formula; functional; remark; Hirshfeld charge on the Pt in the product [e]
formation of PtH(CH3)2Br(CO) from Pt(CH3)2(CO) and HBr by gas-phase oxidative addition; ωB97X-D3(BJ); a species has a lower, rearranged form; 0.39